According to DFT-r2SCAN, Sn₃Pt₂Y₃ in #63 has an imaginary dielectric function ε2 (interband only) at 3 eV of 13 and an imaginary dielectric function ε2 (interband only) at 5 eV of 8.7.
According to DFT-r2SCAN, CuZn2 in Pnma has an imaginary dielectric function ε2 (interband only) at 0.5 eV of 22, an imaginary dielectric function ε2 (interband only) at 0.75 eV of 6.1, an imaginary dielectric function ε2 (interband only) at 1 eV of 3.1, an imaginary dielectric function ε2 (interband only) at 1.25 eV of 2.4, an imaginary dielectric function ε2 (interband only) at 1.5 eV of 1.7 and an imaginary dielectric function ε2 (interband only) at 2 eV of 5.4.
According to DFT-r2SCAN, AlMnNi₂ in #123 has an imaginary dielectric function ε2 (interband only) at 0.5 eV of 32, an imaginary dielectric function ε2 (interband only) at 0.75 eV of 33, an imaginary dielectric function ε2 (interband only) at 1 eV of 25, an imaginary dielectric function ε2 (interband only) at 1.25 eV of 18, an imaginary dielectric function ε2 (interband only) at 1.5 eV of 16 and an imaginary dielectric function ε2 (interband only) at 2 eV of 14.
At the DFT-r2SCAN level, Ir₅RhB₄ in #12 shows an imaginary dielectric function ε2 (interband only) at 0.5 eV of 73, an imaginary dielectric function ε2 (interband only) at 0.75 eV of 43, an imaginary dielectric function ε2 (interband only) at 1 eV of 31, an imaginary dielectric function ε2 (interband only) at 1.25 eV of 21, an imaginary dielectric function ε2 (interband only) at 1.5 eV of 16 and an imaginary dielectric function ε2 (interband only) at 2 eV of 14.
According to DFT-r2SCAN, trinickel silicide (Ni₃Si) in #139 has an imaginary dielectric function ε2 (interband only) at 0.5 eV of 55, an imaginary dielectric function ε2 (interband only) at 0.75 eV of 52, an imaginary dielectric function ε2 (interband only) at 1 eV of 50, an imaginary dielectric function ε2 (interband only) at 1.25 eV of 42, an imaginary dielectric function ε2 (interband only) at 1.5 eV of 36 and an imaginary dielectric function ε2 (interband only) at 2 eV of 23.
According to DFT-r2SCAN, Ni₂SrP₂ in #139 has an imaginary dielectric function ε2 (interband only) at 0.5 eV of 52, an imaginary dielectric function ε2 (interband only) at 0.75 eV of 32, an imaginary dielectric function ε2 (interband only) at 1 eV of 19, an imaginary dielectric function ε2 (interband only) at 1.25 eV of 10, an imaginary dielectric function ε2 (interband only) at 1.5 eV of 8.9 and an imaginary dielectric function ε2 (interband only) at 2 eV of 4.5.
At the DFT-r2SCAN level, HoCo3B2 in P6/mmm shows an imaginary dielectric function ε2 (interband only) at 3 eV of 12 and an imaginary dielectric function ε2 (interband only) at 5 eV of 8.4.
According to DFT-r2SCAN, Ru₂CoZr₃ in #123 has an imaginary dielectric function ε2 (interband only) at 3 eV of 20 and an imaginary dielectric function ε2 (interband only) at 5 eV of 13.
At the DFT-r2SCAN level, Sr₂Pd₄GeBi₃ in #115 shows an imaginary dielectric function ε2 (interband only) at 0.5 eV of 75, an imaginary dielectric function ε2 (interband only) at 0.75 eV of 45, an imaginary dielectric function ε2 (interband only) at 1 eV of 24, an imaginary dielectric function ε2 (interband only) at 1.25 eV of 20, an imaginary dielectric function ε2 (interband only) at 1.5 eV of 15 and an imaginary dielectric function ε2 (interband only) at 2 eV of 6.7.
According to DFT-r2SCAN, Sr2Al2Ge3 in C2/m has an imaginary dielectric function ε2 (interband only) at 0.5 eV of 15, an imaginary dielectric function ε2 (interband only) at 0.75 eV of 7.6, an imaginary dielectric function ε2 (interband only) at 1 eV of 7.6, an imaginary dielectric function ε2 (interband only) at 1.25 eV of 5.5, an imaginary dielectric function ε2 (interband only) at 1.5 eV of 7.7 and an imaginary dielectric function ε2 (interband only) at 2 eV of 11.
At the DFT-r2SCAN level, ordered In₃.₅Ga₁.₅Sn in #10 shows an imaginary dielectric function ε2 (interband only) at 0.5 eV of 183, an imaginary dielectric function ε2 (interband only) at 0.75 eV of 109, an imaginary dielectric function ε2 (interband only) at 1 eV of 68, an imaginary dielectric function ε2 (interband only) at 1.25 eV of 55, an imaginary dielectric function ε2 (interband only) at 1.5 eV of 44 and an imaginary dielectric function ε2 (interband only) at 2 eV of 26.
At the DFT-r2SCAN level, Ir₂Rh₃Mo₄ in #12 shows an imaginary dielectric function ε2 (interband only) at 3 eV of 28 and an imaginary dielectric function ε2 (interband only) at 5 eV of 9.8.